{"compound": "a single Hf adatom at an A step (with a square microfacet) of Pd(111)", "method": "transition-state theory on PBEsol", "remark": "the same calculation in r2SCAN+rVV10 missed its lab check on barriers; the adatom is metastable, as it's lower once it enters or rearranges the surface; the prefactor is assumed, and may be tenfold off", "exchange rate per path for step descent at 25 °C [s⁻¹]": 3.8e+08, "exchange rate per path for step descent at 100 °C [s⁻¹]": 2.2e+09, "exchange rate per path for step descent at 250 °C [s⁻¹]": 1.6e+10, "exchange rate per path for step descent at 400 °C [s⁻¹]": 4.9e+10}